DFT results

Calculations on L12 TiZn3 (space group Pm-3m) with PET-MAD-S 1.6 (machine-learned potential) yield a formation energy from the elements of -0.24 eV/atom.

Calculations on Al5InGa2N6As2 (space group Imm2) with r²SCAN+rVV10 (remark: doubtful: it includes the strain energy of another functional's geometry) yield a formation energy from the elements of -0.79 eV/atom.

With HSE06@PBE, we obtain for the neutral point defect V_O (site 4 of 4) in MgCdZn2O4 (space group Pm) (32 atoms/cell) a calculated largest Eg near the Fermi energy of 2.584 eV and a calculated HOMO-LUMO energy gap ΔEHL of 2.584 eV.

Calculations on the (10-10) surface of RhB (space group P63/mmc) (8.7 Å film) with DFT-PBE yield a WF of 4.35 eV.

Calculations on Ag substituting for Li in LiNi2Tl (space group P63/mmc) (1 in 6) with DFT-PBE yield a density of states within about 0.4 eV of the Fermi energy of 0.724 states/eV per atom.

With DFT-PBEsol, we obtain for the (100) surface of RhNiAs (space group P4/nmm) (3.6 Å film) a density of states within about 0.2 eV of the Fermi energy of 0.820 states/eV per atom.

With SevenNet-l3i5 (machine-learned potential), we obtain for W2Ag (space group P-3m1) an atomic volume of 16.5 Å³ per atom.

Calculations on a (001)-oriented surface of TiO2(B) (space group C2/m) (12.5 Å slab) with revPBE yield an electron affinity χ of 4.25 eV. In experiments on TiO2 (phase not stated), the electron affinity is 3.9 eV.